Formula, System, Theory, Remark, a_iso(⁹¹Zr) [MHz]
m-zirconium dioxide, "complex formed by a native O interstitial and a Ta dopant on a Zr site, charge 0, spin 1/2, about C1 symmetry, nucleus: Zr with 7 O at 2.06 to 2.30 Å, 3.12 Å from the atom with the most spin", PBEsol on HSE06 geometries, this charge is never the stable one; the isotropic part is numerically unsure by about 3 MHz; the isotropic part lacks core polarization, 5.32